Compound & Space group & System & Method & Remark & Result & experiment \\
\hline
Ba4Pd & P2/m & - & r2SCAN+rVV10 & - & formation energy -0.27 eV/atom & - \\
BaF4Fe & No. 36 & - & r2SCAN+U & - & largest atomic moment 3.42 μB; magnetisation 0.00 T; lead of parallel spins over the best other order -19 meV per magnetic atom & ordered moment = 4.1 μB (for Fe, 4.2 K) \\
Ge4Sc5 & No. 62 & (100) facet & r2SCAN meta-GGA & - & work function 3.70 eV & - \\
CuNi4Tb & No. 187 & - & r2SCAN meta-GGA & 4f moments left out & net magnetic moment 0.21 μB/atom & - \\
CGa2Ru2Sr & No. 123 & - & r2SCAN meta-GGA & - & bulk modulus 138 GPa & - \\
MoSSe & No. 164 & - & HSE06+D3 & - & volume 17.9 Å³/atom & - \\
Bi2O2(SO4) & C2/c & - & r2SCAN meta-GGA & - & density 7.69 g/cm³; energy above competing phases -46 meV/atom; cohesive energy 4.18 eV/atom & - \\
BaSi2O5 & C2/c & - & r2SCAN meta-GGA & - & net magnetic moment 0.00 μB/atom & - \\